DFT results

PbSi5C6 (P3m1) | GFN1-xTB (tight binding) | mean electron mass 0.73 m_e
thortveitite-type Zn2P2O7 | LDA | mean electron mass 0.41 m_e
GeC5 (P3m1), (0001)-plane biaxial strain: +2.4%, cell clamped out of plane | PBEsol | mean electron mass 0.44 m_e
calcite-type ScBO3 (R-3c), +1% biaxial strain in the (11-20) plane | PBE (remark: doubtful) | mean electron mass 1.57 m_e
m-HfO2, -1.5% (001) biaxial strain | PBEsol | mean electron mass 1.25 m_e
GaAlBN3 (P3m1), external pressure of 10 GPa | mBJ | mean electron mass 0.44 m_e
GeZrTi2O8 (Imm2) | LAK | mean electron mass 1.04 m_e
thenardite (Na2SO4) (Fddd) | PBEsol | mean electron mass 0.52 m_e